[r2SCAN] PrAlSi (I41md) (remark: only rough, in a semimetal): ratio of the second-greatest to the greatest of the three principal plasma energies = 1
[r2SCAN+rVV10] Ta6Fe7 (R-3m): ratio of the second-greatest to the greatest of the three principal plasma energies = 1, share of sunlight that a flat surface absorbs = 37 %, transmittance of daylight through a film 10 nm thick = 14 %, plasmonic quality −ε1/ε2 at 633 nm = 0.01, reflectance at 633 nm = 62 %, contrast of the reflectance between polarisations at 633 nm = 2 points
[r2SCAN+rVV10] NaCd2 (P6/mmm): ratio of the second-greatest to the greatest of the three principal plasma energies = 0.77, share of sunlight that a flat surface absorbs = 24 %, transmittance of daylight through a film 10 nm thick = 16 %, plasmonic quality −ε1/ε2 at 633 nm = 0.31, reflectance at 633 nm = 70 %, contrast of the reflectance between polarisations at 633 nm = 9 points
[r2SCAN] V2AlB6 (P6/mmm): ratio of the second-greatest to the greatest of the three principal plasma energies = 1, share of sunlight that a flat surface absorbs = 44 %, transmittance of daylight through a film 10 nm thick = 22 %, plasmonic quality −ε1/ε2 at 633 nm = 0.00, reflectance at 633 nm = 57 %, contrast of the reflectance between polarisations at 633 nm = 8 points
[r2SCAN] La3Rh7Pd2 (R-3m): ratio of the second-greatest to the greatest of the three principal plasma energies = 1, share of sunlight that a flat surface absorbs = 36 %, transmittance of daylight through a film 10 nm thick = 20 %, plasmonic quality −ε1/ε2 at 633 nm = 0.28, reflectance at 633 nm = 63 %, contrast of the reflectance between polarisations at 633 nm = 9 points
[r2SCAN] Ti3SnN (Cmcm): ratio of the second-greatest to the greatest of the three principal plasma energies = 0.54, share of sunlight that a flat surface absorbs = 46 %, transmittance of daylight through a film 200 nm thick = 0.00 %, plasmonic quality −ε1/ε2 at 555 nm = 0.00, reflectance at 555 nm = 46 %, contrast of the reflectance between polarisations at 555 nm = 2 points
[r2SCAN] holmium nickelate perovskite (Pnma): ratio of the second-greatest to the greatest of the three principal plasma energies = 0.98, share of sunlight that a flat surface absorbs = 72 %, transmittance of daylight through a film 10 nm thick = 60 %, plasmonic quality −ε1/ε2 at 633 nm = 0.00, reflectance at 633 nm = 21 %, contrast of the reflectance between polarisations at 633 nm = 4 points
[r2SCAN] La3IrSn (Pnma): ratio of the second-greatest to the greatest of the three principal plasma energies = 0.97, share of sunlight that a flat surface absorbs = 50 %, transmittance of daylight through a film 10 nm thick = 28 %, plasmonic quality −ε1/ε2 at 633 nm = 0.00, reflectance at 633 nm = 49 %, contrast of the reflectance between polarisations at 633 nm = 4 points
[r2SCAN] Hf3P (P42/n): ratio of the second-greatest to the greatest of the three principal plasma energies = 0.68, share of sunlight that a flat surface absorbs = 44 %, transmittance of daylight through a film 10 nm thick = 23 %, plasmonic quality −ε1/ε2 at 633 nm = 0.00, reflectance at 633 nm = 55 %, contrast of the reflectance between polarisations at 633 nm = 4 points
[r2SCAN] NdPd4As2 (P42/mnm): ratio of the second-greatest to the greatest of the three principal plasma energies = 0.63, share of sunlight that a flat surface absorbs = 41 %, transmittance of daylight through a film 10 nm thick = 34 %, plasmonic quality −ε1/ε2 at 633 nm = 0.41, reflectance at 633 nm = 59 %, contrast of the reflectance between polarisations at 633 nm = 9 points
[r2SCAN+rVV10] silver antimony telluride (AgSbTe2) (R-3m): ratio of the second-greatest to the greatest of the three principal plasma energies = 1, share of sunlight that a flat surface absorbs = 33 %, transmittance of daylight through a film 200 nm thick = 0.00 %, plasmonic quality −ε1/ε2 at 555 nm = 0.43, reflectance at 555 nm = 76 %, contrast of the reflectance between polarisations at 555 nm = 1 points
[r2SCAN] SrNiIn4 (Cmcm): ratio of the second-greatest to the greatest of the three principal plasma energies = 0.79, share of sunlight that a flat surface absorbs = 31 %, transmittance of daylight through a film 200 nm thick = 0.00 %, plasmonic quality −ε1/ε2 at 555 nm = 0.58, reflectance at 555 nm = 65 %, contrast of the reflectance between polarisations at 555 nm = 6 points
[r2SCAN] NbSiSb (P4/nmm): ratio of the second-greatest to the greatest of the three principal plasma energies = 1, share of sunlight that a flat surface absorbs = 52 %, transmittance of daylight through a film 200 nm thick = 0.00 %, plasmonic quality −ε1/ε2 at 555 nm = 0.00, reflectance at 555 nm = 49 %, contrast of the reflectance between polarisations at 555 nm = 6 points
[r2SCAN] TbMn4Al8 (I4/mmm): ratio of the second-greatest to the greatest of the three principal plasma energies = 0.76, share of sunlight that a flat surface absorbs = 41 %, transmittance of daylight through a film 200 nm thick = 0.00 %, plasmonic quality −ε1/ε2 at 555 nm = 0.03, reflectance at 555 nm = 55 %, contrast of the reflectance between polarisations at 555 nm = 1 points
[r2SCAN] GaNb3N4 (Pm-3m): ratio of the second-greatest to the greatest of the three principal plasma energies = 1, share of sunlight that a flat surface absorbs = 16 %, transmittance of daylight through a film 10 nm thick = 44 %, plasmonic quality −ε1/ε2 at 633 nm = 3.55, reflectance at 633 nm = 89 %, mean ε2 of the transitions between bands from 800 to 2500 nm = 50.5
[r2SCAN] Ti3AsN2 (P63/mmc): ratio of the second-greatest to the greatest of the three principal plasma energies = 0.85, share of sunlight that a flat surface absorbs = 33 %, transmittance of daylight through a film 10 nm thick = 26 %, plasmonic quality −ε1/ε2 at 633 nm = 0.68, reflectance at 633 nm = 68 %, contrast of the reflectance between polarisations at 633 nm = 0 points
[r2SCAN] Sc3S4 (R3m): ratio of the second-greatest to the greatest of the three principal plasma energies = 1, share of sunlight that a flat surface absorbs = 71 %, plasmonic quality −ε1/ε2 at 1550 nm = 0.00, reflectance at 1550 nm = 56 %, contrast of the reflectance between polarisations at 1550 nm = 24 points
[r2SCAN] Zr2S3 (C2/m): ratio of the second-greatest to the greatest of the three principal plasma energies = 0.92, share of sunlight that a flat surface absorbs = 53 %, transmittance of daylight through a film 200 nm thick = 0.00 %, plasmonic quality −ε1/ε2 at 555 nm = 0.00, reflectance at 555 nm = 25 %, contrast of the reflectance between polarisations at 555 nm = 8 points
[r2SCAN+rVV10] Na7Cd5 (C2/m): ratio of the second-greatest to the greatest of the three principal plasma energies = 0.73, share of sunlight that a flat surface absorbs = 26 %, transmittance of daylight through a film 10 nm thick = 39 %, plasmonic quality −ε1/ε2 at 633 nm = 0.93, reflectance at 633 nm = 70 %, contrast of the reflectance between polarisations at 633 nm = 39 points
[r2SCAN+rVV10] Nd2InGa2 (P4/mbm): ratio of the second-greatest to the greatest of the three principal plasma energies = 1, share of sunlight that a flat surface absorbs = 45 %, transmittance of daylight through a film 10 nm thick = 20 %, plasmonic quality −ε1/ε2 at 633 nm = 0.00, reflectance at 633 nm = 51 %, contrast of the reflectance between polarisations at 633 nm = 15 points
[r2SCAN] CaF2-type cobalt disilicide: ratio of the second-greatest to the greatest of the three principal plasma energies = 1, share of sunlight that a flat surface absorbs = 42 %, transmittance of daylight through a film 10 nm thick = 60 %, plasmonic quality −ε1/ε2 at 633 nm = 0.00, reflectance at 633 nm = 24 %, contrast of the reflectance between polarisations at 633 nm = 0 points
[r2SCAN] GaSn2Bi (I-42d), wavelength: 555, thickness: 200 (remark: only rough, in a semimetal): ratio of the second-greatest to the greatest of the three principal plasma energies = 1
[r2SCAN] PrAgSb2 (P4/nmm): ratio of the second-greatest to the greatest of the three principal plasma energies = 1, share of sunlight that a flat surface absorbs = 47 %, transmittance of daylight through a film 10 nm thick = 29 %, plasmonic quality −ε1/ε2 at 633 nm = 0.00, reflectance at 633 nm = 45 %, contrast of the reflectance between polarisations at 633 nm = 2 points
[r2SCAN] CuAsTe (Pnma): ratio of the second-greatest to the greatest of the three principal plasma energies = 0.93, share of sunlight that a flat surface absorbs = 59 %, transmittance of daylight through a film 200 nm thick = 0.00 %, plasmonic quality −ε1/ε2 at 555 nm = 0.00, reflectance at 555 nm = 40 %, contrast of the reflectance between polarisations at 555 nm = 2 points
[r2SCAN] La4GeP2 (Cmcm): ratio of the second-greatest to the greatest of the three principal plasma energies = 0.93, share of sunlight that a flat surface absorbs = 61 %, transmittance of daylight through a film 10 nm thick = 43 %, plasmonic quality −ε1/ε2 at 633 nm = 0.00, reflectance at 633 nm = 34 %, contrast of the reflectance between polarisations at 633 nm = 5 points
[r2SCAN+rVV10] Sr5Si2Bi (I4/mcm) (remark: only rough, in a semimetal): ratio of the second-greatest to the greatest of the three principal plasma energies = 1
[r2SCAN] TaAs (I41md) (remark: only rough, in a semimetal): ratio of the second-greatest to the greatest of the three principal plasma energies = 1
[r2SCAN] ScNiGe (Pnma): ratio of the second-greatest to the greatest of the three principal plasma energies = 0.71, share of sunlight that a flat surface absorbs = 50 %, transmittance of daylight through a film 10 nm thick = 30 %, plasmonic quality −ε1/ε2 at 633 nm = 0.00, reflectance at 633 nm = 48 %, contrast of the reflectance between polarisations at 633 nm = 5 points
[r2SCAN+rVV10] HfNb2Mo (Immm): ratio of the second-greatest to the greatest of the three principal plasma energies = 0.83, share of sunlight that a flat surface absorbs = 35 %, transmittance of daylight through a film 10 nm thick = 20 %, plasmonic quality −ε1/ε2 at 633 nm = 0.05, reflectance at 633 nm = 58 %, contrast of the reflectance between polarisations at 633 nm = 3 points
[r2SCAN] Fe6Ga (R-3m): ratio of the second-greatest to the greatest of the three principal plasma energies = 1, share of sunlight that a flat surface absorbs = 38 %, transmittance of daylight through a film 10 nm thick = 26 %, plasmonic quality −ε1/ε2 at 300 nm = 0.607, reflectance at 300 nm = 59 %, contrast of the reflectance between polarisations at 300 nm = 2 points
[r2SCAN] MnFe2Co3 (P4/mmm): ratio of the second-greatest to the greatest of the three principal plasma energies = 0.94, share of sunlight that a flat surface absorbs = 42 %, transmittance of daylight through a film 10 nm thick = 20 %, plasmonic quality −ε1/ε2 at 300 nm = 0.66, reflectance at 300 nm = 63 %, contrast of the reflectance between polarisations at 300 nm = 3 points
[r2SCAN] La3MgO (Pm-3m): ratio of the second-greatest to the greatest of the three principal plasma energies = 1, share of sunlight that a flat surface absorbs = 38 %, transmittance of daylight through a film 200 nm thick = 0.00 %, plasmonic quality −ε1/ε2 at 555 nm = 0.81, reflectance at 555 nm = 67 %, contrast of the reflectance between polarisations at 555 nm = 0 points